Simulation summary

H₃PO₄-induced splitting of Si(OSiH₃)F₂-OSiH₃ (SiO₂ model cluster) at its Si–O bond with H₃O⁺ as co-reactant under aqueous conditions, 1 M pre-complexed etchant, +3 explicit H2O, associative route
functional: PBE0-D3(BJ)/SMD//B3LYP-D4
remark: this method missed its lab check; the change with temperature is unreliable
per-bond log10 TST rate (rate in s⁻¹) for 1 M preassociated etchant at T = 80 °C: 0.5
per-bond log10 TST rate (rate in s⁻¹) for 1 M preassociated etchant at T = 160 °C: 0.8